Within HSE06 on r2SCAN geometries, CdTe (space group F-43m) doped with 4.5×10²⁰ cm⁻³ Na occupying 3.12% of the Cd sublattice (periodic dopant array, charge state q = 0, cell fixed to the undoped r2SCAN+rVV10 lattice, no SOC) (remark: this method missed its lab check) is found to have a calculated bandgap shift upon doping, measured between the host-like band edges of 0.039 eV.
An O atom (bonded to 3 In and 1 Ga; 3.10 Å from the defect) at interstitial H (charge +1; as a hydroxyl; nearest metals In at 2.4 Å, In at 2.6 Å, In at 2.6 Å, In at 2.8 Å and In at 2.9 Å) in In-Ga-O in the amorphous phase (In:Ga at. ratio 3:1) was studied in LAK on r2SCAN geometries (remark: such values missed their lab check; a learned potential made the glass), where its NQCC C_Q for ¹⁷O equals 1.58 MHz.
the fourth transition state in the aqueous cleavage of the Ge-O bond of Ge(OH)3-OSiH3 (a cluster model of SiGe's oxide) by acid hydrolysis with H3O⁺ (4 further explicit waters, etchant at 1 mol/L, associative path; at this point: Ge-O breaks) was studied in ωB97M-V/SMD//B3LYP-D4, where its Ge-O WBO (bond to leaving group) equals 0.17, its partial charge on the central Ge from IAO population analysis equals 1.76 e and its partial charge on the leaving oxygen from intrinsic atomic orbital analysis equals -0.88 e.
Carbon in an interstitial position in gallium phosphide GaP (q = +1, 1 unpaired spin, defect density 1e20 cm⁻³, without phonon-carrier scattering) was studied in PBEsol (partly with r2SCAN force constants) + T-matrix and Boltzmann transport (remark: the same calculation in r2SCAN missed its lab check on dopants that give free carriers; the defect's scattering is probably a little low; leaves out scattering by the defect's spin or reorientation; from a small supercell, whose images affect the defect strongly), where its relative decrease in lattice thermal conductivity κ_L at 300 K equals 67 % and its defect-induced thermal resistivity at 300 K equals 21 m K/kW.
Within HSE06 on r2SCAN geometries, an O atom (bonded to 1 In and 2 Ga; 2.91 Å from the defect) at an O vacancy with one H 3.9 Å away (charge -1; as H on metal; the missing O was bonded to 1 Ga and 3 Zn; the metals nearest to the vacant site are Ga at 1.6 Å, Zn at 1.6 Å, Ga at 2.0 Å, Ga at 3.2 Å and Ga at 3.3 Å) in amorphous In-Ga-Zn oxide (In:Ga:Zn = 1:3:2) (remark: such values missed their lab check; a learned potential made the glass; it may ionize in a larger cell; metals trap two of the electrons, and in HSE06 such forms are almost never as stable as charge +1; the sign means little, as η is near 1) is found to have a NQCC C_Q for ¹⁷O of 4.65 MHz.
Within r2SCAN, Ru at the coincidence heterointerface of Rh(111) on Si-terminated 3C-SiC(111) (preferred site, area per solute 0.75 nm², surface cell ratio 4:3, relative rotation 30°, residual SiC strain 0.7% / 0.7%) (remark: an idealized interface, with no sites tried inside the SiC) is found to have a smallest Ru-Rh spacing around the Ru solute of 2.64 Å, a Ru solute charge from Bader analysis of 0.25 e, a Hirshfeld-partitioned magnetic moment of solute Ru of 0.00 Bohr magnetons and a ruthenium solute atomic volume from Voronoi analysis of 13.6 Å^3.
An O atom (bonded to 1 In and 3 Zn at 1.95 to 2.15 Å) in In-Zn-O in the amorphous phase (In:Zn at. ratio 1:2) (pristine, quenched model 6) was studied in LAK on r2SCAN geometries (remark: such values missed their lab check; a learned potential made the glass), where its NQCC C_Q for ¹⁷O equals -2.25 MHz.
diffusion of Bi along the Σ11 (113)[1-10] symmetric tilt GB in fcc Rh was studied in PBEsol (remark: the same calculation in r2SCAN missed its lab check), where its ΔE_seg (reference: most stable solute site in bulk Rh, negative = segregation favored) equals -0.54 eV.